{"compound": "ordered CdSe0.5S0.5", "space_group": "P3m1", "system": "F-for-S substitution, in the growth environment that most promotes this defect", "method": "r²SCAN+rVV10 with HSE06 band edges", "remark": "further charges may be stable", "formation energy with Fermi level in mid gap [eV]": 0.66}
{"compound": "Ba3As14", "space_group": "P21/c", "system": "Sn-for-As substitution, 4e position (0.34, 0.72, 0.72), grown under conditions most conducive to this defect", "method": "r²SCAN+rVV10 with HSE06 band edges", "remark": "further charges may be stable", "formation energy with Fermi level in mid gap [eV]": 0.45}
{"compound": "RbNdMo2O8", "space_group": "Pbcn", "system": "Rb-on-Nd antisite, in the growth environment that most promotes this defect", "method": "r²SCAN with HSE06 band edges", "formation energy with Fermi level in mid gap [eV]": 2.59}
{"compound": "Cu2ZnGeSe2S2", "space_group": "Pmn21", "system": "Al-for-Ge substitution, in the growth environment that most promotes this defect", "method": "r²SCAN with HSE06 band edges", "formation energy with Fermi level in mid gap [eV]": 0.36}
{"compound": "ZnGaAlO4", "space_group": "Imma", "system": "F-for-O substitution, 8h site at (0, 0.03, 0.24), under the most favorable growth conditions for the defect", "method": "r²SCAN with HSE06 band edges", "formation energy with Fermi level in mid gap [eV]": -0.23}
{"compound": "CuGePS", "space_group": "R3m", "system": "Ge vacancy defect, in the growth environment that most promotes this defect", "method": "r²SCAN with HSE06 band edges", "formation energy with Fermi level in mid gap [eV]": 1.96}
{"compound": "Mg2HgS3", "space_group": "Fdd2", "system": "Mg-on-Hg antisite, in the growth environment that most promotes this defect", "method": "r²SCAN with HSE06 band edges", "formation energy with Fermi level in mid gap [eV]": -0.04}
{"compound": "In3GaN4", "space_group": "Cm", "system": "interstitial H, in the growth that favours it most", "method": "r²SCAN with HSE06 band edges", "formation energy with Fermi level in mid gap [eV]": 0.38}